Simulation summary

RPBE + harmonic transition-state theory on rescaled rev-vdW-DF2 geometries and vibrations run on outward diffusion of B at the Al/Sc-terminated Al3Sc(111) surface, 1.1 B atoms/nm², from its most stable site 2.15 to 4.3 Å deep to that up to 2.15 Å deep (remark: not checked against measurements; a host atom moved far off its site) finished: log10 of the rate constant in s⁻¹ (200 °C) = -1.2, log10 of the rate constant in s⁻¹ (300 °C) = 1.2, log10 of the rate constant in s⁻¹ (400 °C) = 2.9
r2SCAN+rVV10 on rescaled r2SCAN geometries run on Al3Ru2 (I4/mmm), interstitial chlorine (Cl_i) diffusion (remark: not checked against measurements; reaching this path from the most stable site may cost more) finished: migration barrier for diffusion within the (001) plane (without zero-point energy) = 1.78 eV, migration barrier for diffusion within the (001) plane (with zero-point energy from r2SCAN) = 1.76 eV